Compound, System, Theory, Remark, Lower limit of log10 of the uptake rate on Ru(0001) over that on SiOCH (250 °C), Lower limit of log10 of the uptake rate on Ru(0001) over that on SiOCH (350 °C), Upper limit of log10 of the uptake rate on Ru(0001) over that on SiOCH (250 °C), Upper limit of log10 of the uptake rate on Ru(0001) over that on SiOCH (350 °C)
bare Ru(0001) versus methylated amorphous SiO2 (SiOCH model) with 2.8 Si-CH3 per nm² and 1.4 OH per nm², "initial uptake of tricarbonyl(2,3-dimethylbutadiene)ruthenium after the inhibitor (dimethylamino)trimethylsilane (100 Pa; a layer with a one-molecule gap in each cell wherever it stays, which leaves SiOCH with none), precursor partial pressure 10 Pa", transition-state theory on r²SCAN+rVV10 (no better than guessing on published processes), "this method missed its lab check on sticking probabilities; first steps on ideal surfaces, not a film's selectivity; one patch of a glass that a learned potential made; the limits are for a further step that takes 1 s or no time; the slab may have a lower form; this approach missed its lab check on selectivity; uptake on Ru(0001) may be too high; uptake on SiOCH may be too low", 12.0, 11.1, 13.6, 13.7